Calculated properties

Task: estimate the optB86b-vdW on r²SCAN geometries result for Li migration by the vacancy mechanism in TaSi2 (P6222) (on Si's site, paired with a vacancy of Si) (remark: not checked against measurements; a lower, disordered structure isn't counted; activation energies built on it missed their lab check).
Answer: energy barrier for migration parallel to [001] 0.59 eV, upper-bound activation energy for migration in three dimensions 1.32 eV and highest saddle-point energy for solute jumps, relative to the most stable solute–vacancy pair 0.29 eV

Task: estimate the optB88-vdW//rev-vdW-DF2 result for scission of CH2CHCH* into CHCHCH* and H* on the (011) face of IrSi terminated by Si (axes b < a < c) (remark: not checked against measurements).
Answer: surface reaction energy ΔE, each adsorbate in its own cell 0.28 eV

Q: What does DFT-r2SCAN give for an extra Ga atom in organosilicate glass (SiCOH) with one methyl group to three Si (charge 0, mean over cells' lowest sites) (remark: not checked against measurements; the glass is a bond-switching model)?
A: The solution energy with respect to elemental bulk Ga is 2.55 eV and the solution energy relative to an isolated Ga atom is -0.29 eV.

Task: estimate the transition-state theory on rev-vdW-DF2//r²SCAN+rVV10 result for the reaction MoCl5 → MoCl4* + Cl* (opening one of the surface's Si-O bonds) on amorphous SiO2 with a surface F density of 4.1 nm⁻² (surface cell area 1.45 nm², p = 10 Pa) (remark: this method missed its lab check on sticking probabilities; one patch of a glass that a learned potential made; the product can fall back, so it assumes a further step that takes 1 s; the slab has a lower form; with estimated vibrations).
Answer: base-10 logarithm of the per-site net rate in s⁻¹ at 150 °C, assuming no competing reactions -10.7, base-10 logarithm of the per-site net rate in s⁻¹ at 250 °C, assuming no competing reactions -11.0, base-10 logarithm of the per-site net rate in s⁻¹ at 350 °C, assuming no competing reactions -11.6 and base-10 logarithm of the per-site net rate in s⁻¹ at 450 °C, assuming no competing reactions -11.9

Q: What does RPBE//rev-vdW-DF2 give for the reaction COOH* → CO2* + H* on Mo/Si-terminated tetragonal MoSi2(110) (remark: not checked against measurements)?
A: The surface reaction energy ΔE, each adsorbate in its own cell is -0.01 eV.

Q: What does harmonic transition-state theory on r²SCAN+rVV10//rev-vdW-DF2 give for the reaction Rh(acac)* → Rh* + acac* on Al/Rh-terminated RhAl(110) (acac: acetylacetonate) (remark: the same calculation in rev-vdW-DF2 missed its lab check on barriers; an earlier saddle may be higher)?
A: The log10(kf/s⁻¹) at 200 °C is 0.8, the log10(kf/s⁻¹) at 300 °C is 3.1, the log10(kf/s⁻¹) at 400 °C is 4.7 and the log10 of the backward rate constant in site⁻¹ s⁻¹ at 300 °C and unit coverages is 6.7.

Task: estimate the RPBE//rev-vdW-DF2 result for the H-transfer step from adsorbed CHC to the Cu(111) surface, CHC* → C2* + H*.
Answer: reaction barrier measured from the adsorbed reactant 1.51 eV

Q: What does DFT-r2SCAN give for a free-standing 1.06 nm thick (110) film of IrAl (Pm-3m) (5 atomic layers, with 7.9 N atoms/nm² adsorbed in an ordered layer on the top face) (remark: the adsorbed layer is unstable against desorbing as molecules)?
A: The N(EF) per atom of the conductor is 0.277 states/(eV atom).

Q: What does r²SCAN+rVV10//rev-vdW-DF2 give for the reaction C2H4* + O* → CH2CH* + OH* on Rh(211) (remark: the same calculation in rev-vdW-DF2 missed its lab check; the slab's lower magnetic state isn't used)?
A: The E_act vs. separately adsorbed reactants is 1.21 eV.

Task: estimate the r²SCAN+rVV10 result for methoxo(methyl)bis(methylcyclopentadienyl)hafnium adsorbed on a full inhibitor layer of 3-hexyne (bound by hexyne → C6H9* + ½ H2; 3.4 per nm²) on W(110) (clean surface) (surface cell area 1.48 nm²) (remark: not checked against measurements).
Answer: energy of molecular adsorption, with negative values meaning bound -0.74 eV

Q: What does HSE06 on r²SCAN geometries give for an In atom (neighbours O at 2.04, 2.11, 2.12, 2.15 and 2.26 Å; nearest metal Ga at 2.93 Å; 4.78 Å from the defect) at an O vacancy (charge +1; the missing O was bonded to 2 In and 1 Zn; nearest metals In at 2.1 Å, In at 2.3 Å, Zn at 2.3 Å, In at 3.0 Å and In at 3.2 Å) in amorphous indium gallium zinc oxide with an atomic ratio of In:Ga:Zn = 2:1:3 (remark: not checked against measurements; a learned potential made the glass; this method's Ga and In couplings were 30 to 70% too small in two measured radicals; the isotropic part lacks core polarization; this form is never the stable one in HSE06)?
A: The A_iso(¹¹⁵In) is 124 MHz, the weakest principal hyperfine coupling to the indium-115 nucleus is 121 MHz, the intermediate-magnitude principal value of the ¹¹⁵In hyperfine tensor is 121 MHz and the principal ¹¹⁵In hyperfine coupling constant of greatest magnitude is 131 MHz.

Q: What does transition-state theory on r²SCAN+rVV10 give for the reaction Et* + H* → C2H6 (ligand's removal by adsorbed hydrogen; following C2H6 → Et* + H*) on clean (111) surface of Ir (1.02 nm² supercell) (remark: not checked against measurements)?
A: The common logarithm of the reaction rate constant over the barrier (s⁻¹) at T = 100 °C is 4.4, the common logarithm of the reaction rate constant over the barrier (s⁻¹) at T = 200 °C is 6.3, the common logarithm of the reaction rate constant over the barrier (s⁻¹) at T = 300 °C is 7.5 and the common logarithm of the reaction rate constant over the barrier (s⁻¹) at T = 400 °C is 8.4.

Q: What does ωB97X-D3(BJ) give for gaseous RhCl(CO)3⁺ (doublet, cation of: tricarbonylchlororhodium)?
A: The ∠(C–Rh–Cl)_max is 180 deg.

Q: What does ωB97X-D3(BJ) give for gaseous BMeBr⁺ (singlet, cation of: bromo(methyl)boron)?
A: The zero-point energy EZP is 1.083 eV, the lowest harmonic vibrational frequency is 275 cm⁻¹ and the largest harmonic wavenumber is 3117 cm⁻¹.

Task: estimate the HSE06+rVV10 on r²SCAN+rVV10 geometries result for one Ga atom on suspended graphene containing a single C vacancy (remark: not checked against measurements; leaving the opening costs more).
Answer: energy barrier for passing through the monolayer from the landing site 1.30 eV

Task: estimate the PBE0-D3(BJ)/SMD//B3LYP-D4 result for the wet-chemical oxidation of SiGe by aqueous peracetic acid as modeled at the Ge-H bond of the GeH(SiH3)F-H cluster (reactants plus 3 explicit H2O, etchant conc. 1 M, multistep oxidative route) (remark: this method missed its lab check).
Answer: ΔG of the reactant complex vs. separated reactants (25 °C) 23.4 kJ/mol, ΔG of the adduct intermediate with respect to the separate reactants at 25 °C 20.9 kJ/mol, Gibbs energy of the second transition state relative to the separated reactants (Ge-O forms, H-O forms, Ge-H breaks and O-O breaks, 25 °C) 102.0 kJ/mol and Gibbs free energy change from the separated reactants to the product complex at 25 °C -361.6 kJ/mol

Q: What does RPBE//rev-vdW-DF2 give for the loss of F from Al(CH3CH(CH2)CH3)F* forming Al(CH3CH(CH2)CH3)* and F* over Al3Ti(110) (Al-terminated)?
A: The reaction barrier measured from the adsorbed reactant is 0.52 eV.

Task: estimate the HSE06 ΔSCF on r²SCAN geometries result for an Au substitutional on Hf (AuHf) in HZO (No. 7) (polar orthorhombic phase, Hf and Zr in alternate (001) planes, charge -3, atom: O with 1 Au at 2.02 Å, 2 Zr at 2.05 to 2.50 Å, 1 Hf at 2.19 Å and 2 O at 2.44 to 2.48 Å, 2.0 Å from the defect) (remark: such values missed their lab check).
Answer: O 1s binding energy shift with respect to the corresponding site in the pristine bulk -0.23 eV and O 1s XPS chemical shift vs. the mean of all oxygen sites in the defect-free crystal -0.47 eV

Q: What does harmonic transition-state theory on r²SCAN+rVV10//rev-vdW-DF2 give for the H-transfer step from adsorbed CH2CHCH2 to the Ni(111) surface, CH2CHCH2* → CH2CHCH* + H* (remark: the same calculation in rev-vdW-DF2 missed its lab check on barriers)?
A: The log10(kf/s⁻¹) at 200 °C is 7.9, the log10(kf/s⁻¹) at 300 °C is 8.8, the log10(kf/s⁻¹) at 400 °C is 9.4 and the log10 of the backward rate constant in site⁻¹ s⁻¹ at 300 °C and unit coverages is 8.3.

Task: estimate the transition-state theory on r²SCAN+rVV10 result for the reaction O-H* + Ru(EtCp)2 → O-Ru(EtCp)* + EtCpH (Ru(EtCp)2 = bis(ethylcyclopentadienyl)ruthenium) at a full inhibitor layer of acetylacetone (enol) (bound by Hacac + OH* → C5H7O2* + H2O; 3.0 per nm²) on hydroxylated monoclinic ZrO2(-111) with 4.5 bridging OH nm⁻² (surface cell area 1.33 nm², p = 10 Pa) (remark: not checked against measurements; from a constrained structure, not a true saddle; with estimated vibrations).
Answer: kB T² d ln k/dT for the reaction from the adsorbed state at 250 °C 5.37 eV, log10(A / s⁻¹) for the reaction from the adsorbed state at 250 °C 12.5, log10 of the first-order rate constant for reaction of the adsorbed species, in s⁻¹, at 250 °C -39.3 and log10 of the reactive sticking probability at 250 °C -51.8

Task: estimate the r²SCAN+rVV10 result for Si2H6 adsorbed on Cl-terminated Si(100)-(2×1) with one Cl per dimer atom (undissociated, 0.85 molecules/nm²) (remark: at best metastable, as a reacted form is lower in r2SCAN+rVV10).
Answer: shortest nonbonded distance from Si of the adsorbed species to Cl of the substrate surface 3.66 Å, largest Si-Si bond length change upon adsorption 0.005 Å and largest Δr(Si–H) upon adsorption -0.001 Å

Task: estimate the rev-vdW-DF2 result for Al(CH3)3F* + MoO2F* → Al(CH3)2F* + MoO2(CH3)F* on Mo(110) (remark: this method missed its lab check; close to its periodic image, so may depend on the cell's size; only an estimate, as no saddle converged).
Answer: E_act vs. separately adsorbed reactants 0.12 eV

Task: estimate the ωB97M(2)//PBE0-D3(BJ) result for the gas-phase reaction Mg(acac)2(thf) → Mg(acac)2 + THF (acac: acetylacetonato, thf: tetrahydrofuran) (remark: not checked against measurements).
Answer: BDE at 298 K 57.0 kJ/mol

Task: estimate the HSE06 on r²SCAN geometries result for an O atom (bonded to 1 In and 2 Ga; 3.36 Å from the defect) at an O vacancy (charge 0; the missing O was bonded to 3 Ga; nearest metals Ga at 1.5 Å, Ga at 1.7 Å, Ga at 2.6 Å, Ga at 3.4 Å and Zn at 3.4 Å) in amorphous In-Ga-Zn oxide (In:Ga:Zn = 1:2:1) (remark: such values missed their lab check; a learned potential made the glass).
Answer: C_Q (e²qQ/h) of ¹⁷O 4.91 MHz